According to PBEsol on HSE06 geometries, a tungsten–lanthanum defect pair (W_Hf–La_Hf) in monoclinic hafnium(IV) oxide (space group P2₁/c) (q = 0, S = 1/2, approximately C1 symmetry) has a summed spin population Σρ(Hf) of 0.06 electrons, a summed spin population Σρ(La) of 0.00 electrons, a summed spin population Σρ(O) of 0.27 electrons and a summed spin population Σρ(W) of 0.66 electrons.